## tetragonal polymorph of HfO2 (P42/nmc) with 6.25% of its cation sites taken by Y and 3.12% by W, unstressed, disorder represented by a single Hf29Y2WO64 quasirandom cell
HSE06 on r2SCAN+rVV10 geometries results
remark: not checked against measurements
ΔE_HOMO relative to the polar Pca2_1 phase, aligned at the anions: -0.13 eV
conduction band minimum relative to that of the polar Pca21 phase (aligned at the anions): 0.30 eV

## ordered Hf0.5Zr0.5O2 (space group Pc), W–H complex (W_Hf–H_i), polar orthorhombic phase, Hf and Zr in alternate (001) planes, charge 0, spin 1/2, about C1 symmetry, nucleus: Hf with 7 O at 2.04 to 2.28 Å, 3.82 Å from the atom with the most spin
HSE06 results
Voronoi spin population of the atom: 0.003 electrons
d contribution to the site's PAW-sphere spin magnetisation: 0.003 electrons

## aluminum nitride (AlN), Ge–H complex (Ge_Al–H_i), charge -1, spin 1/2, about Cs symmetry, nucleus: Ge with 1 H at 1.66 Å and 3 N at 2.01 to 2.10 Å, part of the defect and with the most spin
DD-PBE0 on HSE06 geometries results
remark: this charge is never the stable one; the isotropic part lacks core polarization
a_iso(⁷³Ge): -972 MHz
b(⁷³Ge) (hyperfine tensor with A∥ = a + 2b): -4.82 MHz

## beta-SiC, vacancy–H complex (v_Si–H_i), 3C polytype, charge -1, C3v symmetry, local vibrational mode: the 2nd highest of 2, a bend or wag of H across its bond to C, 2-fold degenerate
HSE06 at r2SCAN's lattice results
ω_harm: 1032 1/cm

## P substituting for Si at the (111) twin boundary in MnP-type NiSi, 0.88 solute atoms per nm²
PBEsol + Landauer transport results
remark: the same calculation in r2SCAN missed its lab check on pure metals' clean boundaries; may not be converged
ΔRA relative to the clean boundary: 0.010 fΩ m²
Sharvin-corrected specific resistance: 1.48 fΩ m²
average electron reflection coefficient: 47.8 %
Landauer conductance per unit cross-sectional area: 0.3240 ×10¹⁵ S/m²

## additional F atom in a-Ta50Si20N30, in one cell, at the highest saddle of the easiest endless path, with nearby atoms Ta 2.02, Si 2.27, Ta 2.36, Ta 2.50 Å away, without zero-point energy
r2SCAN results
remark: not checked against measurements; for H in metallic glasses such barriers are mostly above the measured ones; a learned potential made the glass
permeation activation energy EP per atom with respect to F2 gas: -0.84 eV

## gas-phase dissociative electron attachment e⁻ + AlMe2(iPr-amd) → AlMe2 + iPr-amd⁻, iPr-amd: N,N'-diisopropylacetamidinato
B2GP-PLYP-D3(BJ)//ωB97X-D3(BJ) results
remark: not checked against measurements
0 K thermochemical limit for the reaction: 3.37 eV

## amorphous InGaZnO_x (In/Ga/Zn molar ratio 1/3/6), O atom (bonded to 2 Ga and 2 Zn; 3.03 Å from the defect) at an O vacancy (charge 0; the missing O was bonded to 2 Ga and 2 Zn; nearest metals Ga at 1.5 Å, Zn at 1.6 Å, Zn at 2.3 Å, Ga at 2.7 Å and Ga at 3.5 Å)
HSE06 on r2SCAN geometries results
remark: such values missed their lab check; a learned potential made the glass
electric quadrupole coupling constant C_Q of the O-17 nucleus: -2.58 MHz

## ordered Mg0.25Zn0.75Se (space group P-43m), Zn-site As, ordered compound, μi set to the pure elements
HSE06 results
remark: not checked against measurements
defect formation energy with EF halfway between the VBM and CBM: 3.03 eV
thermodynamically stable charge state at EF = E_VBM + Eg/2: 1 e
E_f(q = +2, EF = E_VBM): 1.46 eV
E_f(q = +1, EF = E_VBM): 1.71 eV
E_f(q = 0, EF = E_VBM): 3.49 eV
E_f(q = -1, EF = E_VBM): 5.80 eV

## 2×1 dimer-reconstructed diamond(100) surface, one H per dimer atom, etch step (*C)2(*CH)CH + Cl2(g) → (*C)2CHCl + *CHCl (Cl2 breaking the C-C dimer bond), A = 1.01 nm² per surface cell
r2SCAN+rVV10 results
remark: not checked against measurements
ΔE_rxn (separated reactants → product): 1.75 eV
lowest reaction energy found among the sites, separated reactants to product: 1.02 eV

## monoclinic ZrO2 (space group P2_1/c), C–Y complex (C_O–Y_Zr), +2 charge state, spin-1/2, at the O site with 3 Zr neighbors at an average distance of 2.09 Å, near-C1 symmetry
PBEsol on HSE06 geometries results
N↑ − N↓ summed over all C atoms: 0.46 electrons
N↑ − N↓ summed over all O atoms: 0.32 electrons
N↑ − N↓ summed over all Y atoms: 0.00 electrons
N↑ − N↓ summed over all Zr atoms: 0.22 electrons

## amorphous InGaZnO_x (In/Ga/Zn molar ratio 2/1/2), Zn atom (with a share of the trapped electrons; neighbours O at 1.95, 2.00 and 2.24 Å; nearest metal In at 2.56 Å; 4.37 Å from the defect) at interstitial H (charge -1; as a hydroxyl; nearest metals Zn at 2.4 Å, Zn at 2.5 Å, In at 2.7 Å, In at 2.9 Å and In at 3.0 Å)
HSE06 on r2SCAN geometries results
remark: such values missed their lab check; a learned potential made the glass; it may ionize in a larger cell; metals trap two of the electrons, and in HSE06 such forms are almost never as stable as charge +1; includes a lasting rearrangement of the glass
QCC C_Q for Zn-67: 21.8 MHz
electric-field-gradient (EFG) asymmetry η: 0.14

## KTaO3 perovskite, (111) film, ε∥ = +2% (biaxial), Cm, pc axes a ≤ b ≤ c, single domain at 0 K, clamped
LDA results
remark: the same calculation in r2SCAN+rVV10 missed its lab check; functionals disagree on how polar it is; the cell is polar, so this may be a frozen ferroelectric's response; r2SCAN+rVV10 missed a lab check of how strain shifts anatase's soft mode; the soft mode is very sensitive to the pseudopotentials
induced OOP polarization at 1 MV/cm (dielectrically softer sense): 16.59 μC/cm2
out-of-plane Wst at 1 MV/cm (softer field polarity): 6.24 J/cm³

## O vacancy with added H and Cl near the interface of SiO2 on Si(001) (model 2), distance from interface 1 into the Si: 0.8 Å
HSE06 results
remark: one site in one model; one charge is only metastable; this method missed its lab check
trap energy ET − EV for the +2/0 transition, referenced to the Si valence band: -0.37 eV
trap energy ET − EV for the +1/0 transition, referenced to the Si valence band: -0.96 eV

## α-cristobalite SiO2(101) surface with 4.9 single silanol groups per nm², gain peak (mostly the Si-O stretch of O bonded to Si and Sn) in the infrared difference spectrum (after less before, reacting groups only, field normal to the surface, 20 cm-1 line width) of the step O-SiMe3* + Sn(NMe2)4 → O-Sn(NMe2)3* + SiMe3(NMe2) (earlier: SiMe3(NMe2) binds at O-H and loses NMe2 as HNMe2), A_cell = 1.6 nm²
r2SCAN+rVV10 results
remark: such values missed their lab check in r2SCAN+rVV10; the product may have lower forms
harmonic vibrational wavenumber ν̃: 1068 1/cm

## 1.4×10²¹ cm⁻³ Ge-doped InAlP2 (P-4m2 host, In-site dopant fraction 12.5%), non-SOC calculation, ordered alloy host at its undoped r2SCAN lattice constants, periodic neutral impurity array
r2SCAN results
remark: not checked against measurements
energy of the electron valley a fraction 0.21 from Γ toward Z, referenced to the CBM, undoped host: 0.134 eV
energy of the conduction valley at R relative to the band edge in the undoped host: 0.267 eV